DFT results

An O atom (bonded to 2 Ga and 1 Zn at 1.86 to 1.97 Å) in amorphous InGaZnO4 of low density (5.24 g/cm³) (defect-free, quenched sample 1) was studied in r²SCAN (remark: such values missed their lab check; a learned potential made the glass), where its electric quadrupole coupling constant C_Q of the O-17 nucleus equals 5.25 MHz and its electric-field-gradient (EFG) asymmetry η equals 0.63.